SrPdAuAsBi (P4/nmm) / r²SCAN / density of states within about 0.4 eV of the Fermi level: 0.415 states/eV per atom
Y2Ir4CoSi3 (P-4m2), Ni_{Ir} (site 1 of 3), 1 in 16 / PBEsol / density of states within about 0.4 eV of the Fermi level: 0.611 states/eV per atom / spin polarisation near the Fermi level: -6.83 % / net spin moment of the cell: 3.623 μB / largest spin moment on one atom: 1.002 μB
ThHg3 (P6_3/mmc), Au_{Hg}, 1 in 18 / r2SCAN+SOC / density of states within about 0.4 eV of the Fermi level: 0.573 states/eV per atom
Zr4BN3 (Pm-3m) / vdW-DF3-opt2 / density of states within about 0.4 eV of the Fermi level: 0.303 states/eV per atom
β-MoB2 (R-3m), Ti substituting for Mo, 1 in 8 / r²SCAN / density of states within about 0.4 eV of the Fermi level: 0.276 states/eV per atom
Mg3Rh3In (R-3m), Co substituting for Rh, 8.33% Co / r²SCAN / density of states within about 0.4 eV of the Fermi level: 0.371 states/eV per atom
ordered W0.5Mo0.5Ge0.5Si1.5 (Cmcm), Ga_{Ge}, 25% Ga / r2SCAN+SOC / density of states within about 0.4 eV of the Fermi level: 0.202 states/eV per atom
Y2HfRh2 (P4/mbm), neutral Vac_{Rh}, 30-atom cell / PBEsol / density of states within about 0.4 eV of the Fermi level: 0.807 states/eV per atom
YCuSi (Pmmm) / HSE12s / density of states within about 0.4 eV of the Fermi level: 0.374 states/eV per atom
Pd3Ni5 (R-3m), Mn_{Ni} (next to 12 Ni), 20% Mn / LDA / density of states within about 0.4 eV of the Fermi level: 1.682 states/eV per atom / spin polarisation near the Fermi level: -22.84 % / net spin moment of the cell: 3.979 μB / largest spin moment on one atom: 1.412 μB
TaIr (Pmma), Nb_{Ta} (site 2 of 2), 16.7% Nb / LDA / density of states within about 0.4 eV of the Fermi level: 0.771 states/eV per atom
V8Rh (I4/mmm), Ti_{V} (next to 8 V), 1 in 24 / PBEsol / density of states within about 0.4 eV of the Fermi level: 1.141 states/eV per atom